When VP₂O₇ in No. 15 (at 600 K) is calculated with r2SCAN+U, the lattice thermal conductivity within one 100 nm grain (a) is 3.0 W/(m K), the lattice thermal conductivity within one 100 nm grain (b) is 3.2 W/(m K) and the lattice thermal conductivity within one 100 nm grain (c) is 3.2 W/(m K).
When Ca₂ScNbO₆ in No. 14 is calculated with r²SCAN, the rms displacement at 298 K (Nb, a) is 0.058 Å, the rms displacement at 298 K (Nb, b) is 0.056 Å, the rms displacement at 298 K (Nb, c) is 0.058 Å, the rms displacement at 298 K (O, a) is 0.080 Å, the rms displacement at 298 K (O, b) is 0.081 Å and the rms displacement at 298 K (O, c) is 0.083 Å.